First-principles data

Cu (111), bare, reaction [C3H2N2]H* + HfCl4 → [C3H2N2]HfCl3* + HCl at a full inhibitor layer of imidazole (bound by imidazole → C3H3N2* + ½ H2; 6.1 per nm²), less one molecule per cell,, cell footprint 1.48 nm², gas pressure set to 10 Pa; transition-state theory on r2SCAN+rVV10 (remark: not checked against measurements; with estimated vibrations); k_B T² d ln k/dT for the reaction from the adsorbed state at 250 °C: 1.65 eV; log10 of the frequency factor for reaction of the adsorbed molecule in s⁻¹ at 250 °C: 13.1; decadic logarithm of the rate coefficient in s⁻¹ for reaction out of the adsorbed state at 250 °C: -2.8; log10 γ (γ = reaction probability per collision) at 250 °C: -11.9
a-SiO2 with a surface OH coverage of 4.1 per nm², reaction [C8H17O3P]H* + MoO2Cl2 → [C8H17O3P]MoO2Cl* + HCl at a full inhibitor layer of octylphosphonic acid (bound by OctPO3H2 + OH* → PC8H18O3* + H2O; 4.1 per nm²), cell footprint 1.45 nm², gas pressure set to 10 Pa; transition-state theory on HSE06-D3(BJ)//r2SCAN+rVV10 (remark: not checked against measurements; an unconfirmed saddle; one patch of a glass that a learned potential made; the slab has a lower form; with estimated vibrations); k_B T² d ln k/dT for the reaction from the adsorbed state at 400 °C: 0.81 eV; decadic logarithm of the rate coefficient in s⁻¹ for reaction out of the adsorbed state at 400 °C: 5.5; log10 γ (γ = reaction probability per collision) at 400 °C: -7.8
Ru (0001), bare, reaction HfI4 → HfI4* (between the inhibitors) at a full inhibitor layer of 3-hexyne (bound by hexyne → C6H9* + ½ H2; 3.2 per nm²), less one molecule per cell,, cell footprint 1.57 nm², gas pressure set to 10 Pa; transition-state theory on rev-vdW-DF2//r2SCAN+rVV10 (remark: not checked against measurements; from a constrained structure, not a true saddle; the inhibitors move aside, over an unknown barrier; the top may be a constrained point on the way into the layer; with estimated vibrations); k_B T² d ln k/dT for the reaction from the adsorbed state at 250 °C: 0.46 eV
(-111) facet of monoclinic HfO2 bearing 2.3 terminal and 2.3 bridging hydroxyl (OH) groups per square nanometer, reaction O-H* + HfCl4 → O-HfCl3* + HCl at a full inhibitor layer of (dimethylamino)trimethylsilane (bound by SiMe3(NMe2) + H* → SiC3H9* + C2H7N; 3.1 per nm²), less one molecule per cell,, cell footprint 1.31 nm², gas pressure set to 10 Pa; transition-state theory on r2SCAN+rVV10 (remark: not checked against measurements; from a constrained structure, not a true saddle; the reference layer relaxed to a lower form; with estimated vibrations); k_B T² d ln k/dT for the reaction from the adsorbed state at 250 °C: 1.40 eV; log10 of the frequency factor for reaction of the adsorbed molecule in s⁻¹ at 250 °C: 13.7; decadic logarithm of the rate coefficient in s⁻¹ for reaction out of the adsorbed state at 250 °C: 0.2; log10 γ (γ = reaction probability per collision) at 250 °C: 0.0